Calculated properties

Pd3Pt2Sb2 [C2/m, no. 12] / r²SCAN / electrons per atom (filled shells, Sb 5p): 3.2 / band centre from the Fermi level (filled shells, Sb 5p): -4.81 eV
Ba3Sr3Ag4 [Amm2] / r²SCAN / electrons per atom (filled shells, Ba 5p): 6.0 / band centre from the Fermi level (filled shells, Ba 5p): -14.43 eV / electrons per atom (filled shells, Ag 4d): 9.9 / band centre from the Fermi level (filled shells, Ag 4d): -4.94 eV
CsAg2AuBr8 [P-1, no. 2] / r²SCAN+rVV10 / electrons per atom (filled shells, Br 4p): 5.3 / band centre from the valence band top (filled shells, Br 4p): -2.29 eV
Pb2CoTeO6 [P-1, no. 2] / r²SCAN+U / electrons per atom (filled shells, Pb 6s): 1.9 / band centre from the valence band top (filled shells, Pb 6s): -5.55 eV / electrons per atom (filled shells, Pb 6p): 0.9 / band centre from the valence band top (filled shells, Pb 6p): -3.36 eV / electrons per atom (filled shells, Co 3d): 7.1 / band centre from the valence band top (filled shells, Co 3d): -2.71 eV
BaV3O8 [P-1] / r²SCAN+U / electrons per atom (filled shells, Ba 5p): 5.9 / band centre from the valence band top (filled shells, Ba 5p): -11.55 eV / electrons per atom (filled shells, V 3d): 2.9 / band centre from the valence band top (filled shells, V 3d): -4.06 eV / electrons per atom (filled shells, O 2p): 4.8 / band centre from the valence band top (filled shells, O 2p): -3.22 eV
Ba6NiIn2 [P21/c, no. 14] / r²SCAN / electrons per atom (filled shells, In 5p): 3.3 / band centre from the Fermi level (filled shells, In 5p): -0.75 eV
Hg3HfSe2Cl6 [P21/c, no. 14] / r²SCAN+rVV10 / electrons per atom (filled shells, Hg 5d): 9.9 / band centre from the valence band top (filled shells, Hg 5d): -5.46 eV / electrons per atom (filled shells, Hf 5d): 2.4 / electrons per atom (filled shells, Se 4p): 4.6 / band centre from the valence band top (filled shells, Se 4p): -1.81 eV / electrons per atom (filled shells, Cl 3p): 5.5
GeSb2Se4 [R-3m, no. 166] / r²SCAN+rVV10 / electrons per atom (filled shells, Ge 4s): 1.9 / band centre from the valence band top (filled shells, Ge 4s): -7.25 eV / electrons per atom (filled shells, Ge 4p): 1.9 / electrons per atom (filled shells, Sb 5s): 1.9 / band centre from the valence band top (filled shells, Sb 5s): -8.89 eV / electrons per atom (filled shells, Sb 5p): 2.5
SmCoSb2 [P4/nmm, no. 129] / r²SCAN / electrons per atom (filled shells, Sb 5p): 3.5 / band centre from the Fermi level (filled shells, Sb 5p): -3.28 eV
RbMgScO3 [Cmcm, no. 63] / r²SCAN / electrons per atom (filled shells, Rb 4p): 5.9 / band centre from the valence band top (filled shells, Rb 4p): -9.30 eV / electrons per atom (filled shells, Sc 3d): 1.3 / band centre from the valence band top (filled shells, Sc 3d): -1.95 eV / electrons per atom (filled shells, O 2p): 5.2 / band centre from the valence band top (filled shells, O 2p): -1.53 eV
Cu4Au [Immm, no. 71] / r²SCAN / electrons per atom (filled shells, Cu 3d): 9.8 / band centre from the Fermi level (filled shells, Cu 3d): -2.84 eV / electrons per atom (filled shells, Au 5d): 9.7 / band centre from the Fermi level (filled shells, Au 5d): -5.09 eV
KCr2F12 [P-1, no. 2] / r²SCAN+U+rVV10 / electrons per atom (filled shells, K 3p): 6.0 / band centre from the Fermi level (filled shells, K 3p): -10.09 eV / electrons per atom (filled shells, Cr 3d): 3.6 / band centre from the Fermi level (filled shells, Cr 3d): -5.25 eV / electrons per atom (filled shells, F 2p): 5.4 / band centre from the Fermi level (filled shells, F 2p): -3.24 eV
Ti2Nb4Ge3C3 [C2/c] / r²SCAN / electrons per atom (filled shells, Ti 3d): 2.9 / band centre from the Fermi level (filled shells, Ti 3d): -2.74 eV / electrons per atom (filled shells, Nb 4d): 4.1 / band centre from the Fermi level (filled shells, Nb 4d): -3.35 eV / electrons per atom (filled shells, Ge 4s): 1.4 / band centre from the Fermi level (filled shells, Ge 4s): -8.96 eV
Ca2MnAsO6 [P21/m, no. 11] / r²SCAN+U / electrons per atom (filled shells, O 2p): 5.1 / band centre from the valence band top (filled shells, O 2p): -2.74 eV
Ba4AgBi8 [Pmm2, no. 25] / r²SCAN+rVV10 / electrons per atom (filled shells, Bi 6p): 3.8 / band centre from the Fermi level (filled shells, Bi 6p): -2.21 eV
RbYGeS3 [P21/m, no. 11] / r²SCAN+rVV10 / electrons per atom (filled shells, Rb 4p): 6.0 / band centre from the valence band top (filled shells, Rb 4p): -10.97 eV / electrons per atom (filled shells, Y 4d): 1.8 / electrons per atom (filled shells, Ge 4s): 1.6 / band centre from the valence band top (filled shells, Ge 4s): -7.20 eV / electrons per atom (filled shells, Ge 4p): 2.1
Y5Pt2As [I4/mcm, no. 140] / r²SCAN / electrons per atom (filled shells, As 4p): 4.0 / band centre from the Fermi level (filled shells, As 4p): -3.17 eV
La3AlTe6 [Cmc21, no. 36] / r²SCAN+rVV10 / electrons per atom (filled shells, Te 5p): 4.5 / band centre from the valence band top (filled shells, Te 5p): -1.78 eV
VFeGaC [P-3m1] / r²SCAN / electrons per atom (filled shells, Ga 4p): 2.3 / band centre from the Fermi level (filled shells, Ga 4p): -3.96 eV / electrons per atom (filled shells, C 2p): 3.3 / band centre from the Fermi level (filled shells, C 2p): -5.22 eV
CaLa4Sn15 [P4/mmm, no. 123] / r²SCAN / electrons per atom (filled shells, La 5d): 2.4 / band centre from the Fermi level (filled shells, La 5d): -2.95 eV / electrons per atom (filled shells, La 4f): 0.2 / band centre from the Fermi level (filled shells, La 4f): -1.21 eV / electrons per atom (filled shells, Sn 5s): 1.5 / band centre from the Fermi level (filled shells, Sn 5s): -7.05 eV
Sr2RhInN [P4/mmm, no. 123] / r²SCAN / electrons per atom (filled shells, N 2p): 4.2 / band centre from the Fermi level (filled shells, N 2p): -4.24 eV
CaSO4 [P6422] / r²SCAN / electrons per atom (filled shells, S 3p): 1.2 / band centre from the valence band top (filled shells, S 3p): -6.00 eV / electrons per atom (filled shells, O 2p): 5.0 / band centre from the valence band top (filled shells, O 2p): -2.70 eV
C18H14BrN [P1] / r²SCAN+rVV10 / electrons per atom (filled shells, Br 4p): 5.0 / band centre from the valence band top (filled shells, Br 4p): -2.53 eV
LaZr2Ga2 [I4/mmm, no. 139] / r²SCAN / electrons per atom (filled shells, Ga 4s): 1.1 / band centre from the Fermi level (filled shells, Ga 4s): -6.24 eV / electrons per atom (filled shells, Ga 4p): 2.4 / band centre from the Fermi level (filled shells, Ga 4p): -1.68 eV